DFT results

crystal & symmetry & system & lab value & theory & remark & result \\
\hline
ZrCuGe$_2$ & #129 & - & - & hybrid DFT (HSE06) & - & N(E) within ~0.2 eV of E$_F$ 0.339 states/eV per atom \\
SrAuCuGe$_2$ & #119 & ε$_{biax}$ = +1.5% in the (001) plane & - & HSE12 & - & N(E) within ~0.2 eV of E$_F$ 0.264 states/eV per atom; total energy per atom referenced to zero strain 3.399 meV atom⁻¹; mean in-plane stress σ$_∥$ (positive = tensile) 1.805 GPa \\
SnPtS4 & P2/m & - & - & WC & - & N(E) within ~0.2 eV of E$_F$ 0.121 states/eV per atom \\
Ti$_3$Sn & #221 & - & - & r²SCAN-L & - & N(E) within ~0.2 eV of E$_F$ 1.370 states/eV per atom; ⟨v$_F$⟩ 1.782 10⁵ m/s \\
Ta$_3$FeRh$_2$ & #123 & cell parameters taken from Hf$_3$FeRh$_2$ & - & LAK & - & N(E) within ~0.2 eV of E$_F$ 0.896 states/eV per atom; DOS spin polarization near E$_F$ 22.80 %; maximum local spin moment 2.445 Bohr magnetons \\
CaRuNiGa$_2$ & #119 & - & - & DFT (r2SCAN) & - & N(E) within ~0.2 eV of E$_F$ 0.278 states/eV per atom; direction-averaged Drude plasma frequency 2.717 eV; in-plane Drude plasma frequency 3.245 eV; orientation-averaged ρλ product 31.90 10⁻¹⁶ Ω m²; product of resistivity and electron mean free path in the ab plane 22.78 10⁻¹⁶ Ω m² \\
Mn2CoSn & F-43m & - & - & SCAN & - & N(E) within ~0.2 eV of E$_F$ 0.282 states/eV per atom; ⟨v$_F$⟩ 6.335 10⁵ m/s \\
Au$_3$Ag$_2$ & #12 & - & - & WC & - & N(E) within ~0.2 eV of E$_F$ 0.256 states/eV per atom \\
tungsten diarsenide & #12 & - & - & optB86b-vdW & - & N(E) within ~0.2 eV of E$_F$ 0.386 states/eV per atom \\
LaCu2Ga3 & P6/mmm & -0.8% biaxial strain in the (10-10) plane & - & AM05 & - & N(E) within ~0.2 eV of E$_F$ 0.296 states/eV per atom; total energy per atom referenced to zero strain 1.566 meV atom⁻¹; mean in-plane stress σ$_∥$ (positive = tensile) -1.769 GPa \\
Ta$_3$Mo & #71 & - & - & DFT (LDA) & - & N(E) within ~0.2 eV of E$_F$ 0.946 states/eV per atom; ⟨v$_F$⟩ 4.675 10⁵ m/s \\
D022 NbNi$_3$ & - & - & - & DFT-PBEsol & - & N(E) within ~0.2 eV of E$_F$ 0.417 states/eV per atom; ⟨v$_F$⟩ 4.032 10⁵ m/s \\
Mn$_7$Ir & #139 & - & - & DFT (r2SCAN) & doubtful & N(E) within ~0.2 eV of E$_F$ 0.669 states/eV per atom; DOS spin polarization near E$_F$ -8.30 %; maximum local spin moment 3.902 Bohr magnetons \\
Y4P3Sb & Cmmm & - & - & DFT (r2SCAN) & - & N(E) within ~0.2 eV of E$_F$ 0.091 states/eV per atom \\
BaLaCa$_2$Pt & #123 & cell parameters taken from BaSrCa$_2$Pt & - & r²SCAN-L & - & N(E) within ~0.2 eV of E$_F$ 0.819 states/eV per atom \\
L10 manganese aluminum & - & -2.4% (110) biaxial strain, out-of-plane dimension fixed & unstrained MnAl (τ, P4/mmm): ordered moment = 1.94 μB (for Mn) & DFT-PBEsol & - & N(E) within ~0.2 eV of E$_F$ 0.545 states/eV per atom; ⟨v$_F$⟩ 4.622 10⁵ m/s; DOS spin polarization near E$_F$ -38.78 %; maximum local spin moment 2.189 Bohr magnetons; total energy per atom referenced to zero strain 15.97 meV atom⁻¹; mean in-plane stress σ$_∥$ (positive = tensile) -8.534 GPa \\
NbRu3Co2 & P-6m2 & - & - & r²SCAN+rVV10 & - & N(E) within ~0.2 eV of E$_F$ 1.127 states/eV per atom; DOS spin polarization near E$_F$ -1.44 %; maximum local spin moment 1.753 Bohr magnetons \\
ScB$_3$As$_4$ & #115 & - & - & hybrid DFT (HSE06) & - & N(E) within ~0.2 eV of E$_F$ 0.364 states/eV per atom \\
Pt4Cu & I4/mmm & - & - & DFT-PBEsol & - & N(E) within ~0.2 eV of E$_F$ 1.482 states/eV per atom \\
BaPdZnAl & #160 & - & - & hybrid DFT (HSE06) & - & N(E) within ~0.2 eV of E$_F$ 0.544 states/eV per atom; ⟨v$_F$⟩ 5.915 10⁵ m/s; VRH shear modulus G 16.45 GPa; Young's modulus E in the Hill approximation 44.39 GPa; elastic tensor component C$_{11}$ 118.5 GPa; elastic tensor component C$_{12}$ 44.22 GPa \\
TlGe$_2$Sb & #122 & - & - & SCAN+rVV10 & - & N(E) within ~0.2 eV of E$_F$ 0.123 states/eV per atom \\
La$_2$Ag$_4$ZnIn$_3$ & #38 & - & - & DFT (LDA) & doubtful & N(E) within ~0.2 eV of E$_F$ 0.682 states/eV per atom \\
MgTiPtPd & F-43m & - & - & DFT (r2SCAN) & - & N(E) within ~0.2 eV of E$_F$ 0.719 states/eV per atom; ⟨v$_F$⟩ 3.979 10⁵ m/s; direction-averaged Drude plasma frequency 4.490 eV; orientation-averaged ρλ product 10.18 10⁻¹⁶ Ω m² \\
ordered CdS$_{0.5}$Se$_{0.5}$ & #141 & ε$_{biax}$ = -1.5% in the (001) plane & - & DFT-PBEsol & - & N(E) within ~0.2 eV of E$_F$ 0.213 states/eV per atom; total energy per atom referenced to zero strain 4.457 meV atom⁻¹; mean in-plane stress σ$_∥$ (positive = tensile) -2.366 GPa \\
CaLiScIn & #216 & - & - & MS2 & - & N(E) within ~0.2 eV of E$_F$ 0.673 states/eV per atom; ⟨v$_F$⟩ 3.347 10⁵ m/s \\
hafnium indium carbide MAX phase & - & - & - & hybrid DFT (HSE06) & - & N(E) within ~0.2 eV of E$_F$ 0.198 states/eV per atom \\
Ba$_3$LaN$_4$ & #139 & - & - & optB86b-vdW & - & N(E) within ~0.2 eV of E$_F$ 0.424 states/eV per atom \\
MgScTa & #156 & - & - & PBEsol+SOC & - & N(E) within ~0.2 eV of E$_F$ 0.662 states/eV per atom; ⟨v$_F$⟩ 2.752 10⁵ m/s \\
ordered Ta$_{0.5}$Nb$_{1.5}$Se & #99 & +3% (001) biaxial strain, out-of-plane dimension fixed & - & TPSS & - & N(E) within ~0.2 eV of E$_F$ 0.582 states/eV per atom \\
platinum digermanide & #58 & cell parameters taken from PtSi$_2$ & - & DFT (r2SCAN) & - & N(E) within ~0.2 eV of E$_F$ 0.303 states/eV per atom; direction-averaged Drude plasma frequency 4.184 eV; orientation-averaged ρλ product 17.51 10⁻¹⁶ Ω m² \\
La2Sc3P4As & Imm2 & +1.6% biaxial strain in the (010) plane & - & MN15-L & - & N(E) within ~0.2 eV of E$_F$ 0.071 states/eV per atom \\
DySc$_4$ & #139 & - & - & LDA (VWN) & - & N(E) within ~0.2 eV of E$_F$ 3.670 states/eV per atom; DOS spin polarization near E$_F$ -54.12 %; maximum local spin moment 4.713 Bohr magnetons \\